DFT results

formula  case  method  remark  result
amorphous In-Ga-O with In:Ga = 1:2  O atom (neighbours Ga at 1.91 Å (which has 4 O), Ga at 1.93 Å (5 O), In at 2.05 Å (5 O); 1.44 Å from the defect) at an O vacancy (charge +2; the missing O was bonded to 1 In and 2 Ga; nearest metals Ga at 1.7 Å, Ga at 2.0 Å, In at 2.5 Å, Ga at 3.0 Å and Ga at 3.0 Å)  LAK on r²SCAN geometries  such values missed their lab check; a learned potential made the glass  C_Q(¹⁷O) 5.66 MHz; electric field gradient asymmetry parameter 0.65
amorphous Ga-Zn-O with Ga:Zn = 1:1  O atom (bonded to 1 Ga and 3 Zn; 3.96 Å from the defect) at an O vacancy holding one H (charge -1; as H on metal; the missing O was bonded to 2 Ga and 1 Zn; nearest metals Ga at 1.8 Å, Ga at 1.8 Å, Zn at 2.4 Å, Zn at 3.0 Å and Zn at 3.3 Å)  HSE06 on r²SCAN geometries  such values missed their lab check; a learned potential made the glass; metals trap two of the electrons  C_Q(¹⁷O) 2.65 MHz